Calculated properties

crystal	space group	method	bulk modulus K [GPa]
trigonal RbGaBiH	P3m1, No. 156	PET-MAD-S 1.6+D3(BJ) (machine-learned potential)	26
Ba2MgAgAl4	C2/m	PET-OMAD-S (machine-learned potential)	36
hexagonal Hf$_{2}$W$_{2}$C$_{3}$Si	P6$_{3}$/mmc, No. 194	HSE06	253
monoclinic PdAuCu$_{3}$	C2/c, No. 15	EAM (force field)	126
monoclinic ZnInGaSnN$_{4}$	Pm, No. 6	MACE-MPA-0 (machine-learned potential)	126
tetragonal Al$_{2}$GeSe	I$\bar{4}$2d, No. 122	PBEsol	60
orthorhombic Pt$_{4}$Pd$_{3}$	Immm, No. 71	PBEsol	253
tetragonal Zn$_{2}$PBr	I$\bar{4}$2d, No. 122	AM05	46
rhombohedral ordered In$_{0.5}$Al$_{0.5}$Te	R3m, No. 160	PET-OMAD-S (machine-learned potential)	40
Ge3SSeTe	Cm	PET-OMat-S (machine-learned potential)	32
orthorhombic Nb$_{2}$V$_{3}$Ru$_{3}$	Cmmm, No. 65	PET-OMat-S (machine-learned potential)	222
Ca2ScPd3	P4/mmm	PET-OMAD-S (machine-learned potential)	69
hexagonal Sc$_{6}$RuGa$_{2}$	P$\bar{6}$2m, No. 189	PBEsol	79
orthorhombic Ni$_{3}$Cu$_{2}$Al$_{5}$	Cmmm, No. 65	PET-OMat-S (machine-learned potential)	141
Yb2NbAsO8	I-4m2	r2SCAN	153
cubic Ba$_{2}$ZrTaO$_{6}$	Fm$\bar{3}$m, No. 225	MACE-MPA-0 (machine-learned potential)	147
tetragonal Ti$_{3}$Co$_{5}$Al$_{2}$	P4/mmm, No. 123	PBEsol	184
tetragonal BaGeAs$_{2}$	I$\bar{4}$2d, No. 122	MACE-MPA-0 (machine-learned potential)	41
orthorhombic ordered Mg$_{0.5}$Zn$_{0.5}$Au	Immm, No. 71	PBEsol	115
monoclinic AgSi$_{2}$P$_{3}$	Cm, No. 8	SevenNet-l3i5 (machine-learned potential)	70
Cs4SeSO6	P3m1	SevenNet-l3i5 (machine-learned potential)	18
tetragonal LiZn$_{2}$GaSe$_{4}$	I$\bar{4}$2m, No. 121	MACE-MPA-0 (machine-learned potential)	46
GaAl4N5	I-4	PBEsol	199
monoclinic Ir$_{2}$CoGe$_{4}$	C2/m, No. 12	SevenNet-l3i5 (machine-learned potential)	117